DFT results

With PBE+D3(BJ), we obtain for Mo2S3Se (Pmn21) a distance from Mo to its farthest first-shell neighbor of 2.522 angstrom.
With DFT (PBEsol), we obtain for intermetallic Ta₂WMo₂ (No. 69) (uniaxial [001] strain of +0.8%) a distance from Mo to its farthest first-shell neighbor of 3.209 angstrom and an average strain perpendicular to the loading direction of -0.270 %.